First-principles data

HSE06 at r2SCAN's lattice run on orthorhombic HfO₂ in Pca2₁, #29, Hᵢ–Y_Hf complex, charge +1, C1 symmetry finished: bond length H-O (at the defect) = 0.968 Å, distance H···O (to the nearest acceptor that the defect's H faces) = 1.987 Å